Formula & Space group & Theory & Bulk modulus B$_0$ [GPa] \\
\hline
LuMnRuGe2 & I-4m2 & MACE-MPA-0 (machine-learned potential) & 134 \\
Ge$_2$Si$_{13}$Sn & P$\bar{4}$2m, #111 & SG4 & 88 \\